Computed values

amorphous InZnO_x (In/Zn = 2/1), O atom (neighbours Zn at 2.17 Å (which has 5 O), In at 2.27 Å (5 O), In at 2.28 Å (5 O), In at 2.30 Å (5 O), In at 2.31 Å (6 O); 2.33 Å from the defect) at an O vacancy (charge 0; the missing O was bonded to 3 In; nearest metals In at 1.7 Å, In at 2.3 Å, In at 2.5 Å, In at 3.0 Å and In at 3.2 Å) / LAK ΔSCF on r2SCAN geometries (remark: not checked against measurements; a learned potential made the glass; the structure isn't a minimum in HSE06) / ΔBE(O 1s) relative to the O mean in the defect-free film 0.32 eV
hydroxylated α-cristobalite SiO₂(101) (single silanols, 4.9 OH/nm²), O atom (in GeH3O3; bonded to O and Ge) of the adsorbed product of the step O-GeH3* + O3 → O-GeH2(OOOH)* (earlier: Ge2H6 binds at O-H and loses GeH3 as GeH4; GeH3 = germyl), adsorption density 0.61 nm⁻² / HSE06 ΔSCF on r2SCAN+rVV10 geometries (remark: not checked against measurements; the product may have lower forms) / ΔBE(O 1s) vs. O bonded to O in O₃(g) -2.99 eV
Si(111), with one OH on each top Si atom, O atom (in Cl2MoO2; bonded to Mo; accepting an H bond from O) of reacted MoO2Cl2 (split into Cl2MoO (on O) and O (on Si)), coverage 0.87 per nm² / r2SCAN ΔSCF on r2SCAN+rVV10 geometries (remark: not checked against measurements; an idealized termination; other products may be lower; less sure, as electrons probably drifted into a level that the hole pulls down) / EB(O 1s) − EB(O 1s, O bonded to Mo in MoO₂Cl₂ gas) -3.17 eV / final-state term of ΔBE(O 1s) vs. gas-phase MoO₂Cl₂ (reference O bonded to Mo) -1.65 eV
bare C54-TiSi2(001), O atom (bonded to C and Si; one of 2 alike) of intact adsorbed Si(OEt)4, coverage 0.64 per nm² / r2SCAN ΔSCF on r2SCAN+rVV10 geometries (remark: not checked against measurements; the thin slab distorts; the surface is metastable, as it has a lower form) / core-level O 1s binding-energy shift (relative to O bonded to C and Si in gaseous Si(OEt)4, after adding the adsorbate-free surface's work function) -1.75 eV / initial-state part of the O 1s shift (relative to O bonded to C and Si in gaseous Si(OEt)4, after adding the adsorbate-free surface's work function) 0.15 eV / final-state (screening) part of the O 1s shift (relative to O bonded to C and Si in gaseous Si(OEt)4, after adding the adsorbate-free surface's work function) -1.90 eV